Li3Mn3Ti2O10 (space group P-1) by HSE06 hybrid DFT -> calculated E_g (direct) 2.95 eV
BiNpBr6 (space group C2/m) by HSE06 hybrid DFT -> calculated E_g (direct) 2.68 eV
C6H18N4O6 (space group P21/c) by HSE06 hybrid DFT -> calculated E_g (direct) 5.69 eV, calculated energy gap including spin-orbit interaction 5.67 eV
Cs2U(PO4)2 (space group P-3m1) by HSE06 hybrid DFT -> calculated E_g (direct) 3.35 eV